| compound | space group | system | theory | result |
|---|---|---|---|---|
| CoIr<sub>8</sub>(100) slab | I4/mmm, No. 139 | 8.0 Å thin film | LDA | density of states within about 0.2 eV of the Fermi level 1.301 states/eV per atom; spin polarisation near the Fermi level -3.59 %; largest spin moment on one atom 0.874 μB |
| FePtO<sub>2</sub> | R-3m, No. 166 | - | WC | density of states within about 0.2 eV of the Fermi level 0.925 states/eV per atom; mean Fermi velocity 2.757 10⁵ m/s; spin polarisation near the Fermi level -15.39 %; largest spin moment on one atom 3.275 μB |